When the (110) facet of Li1 Zn1 (space group Pm-3m) (12.9 Å thick film) is calculated with DFT-PBE (remark: doubtful: it includes the strain energy of another functional's geometry), the surface energy σ is 0.6 J/m2.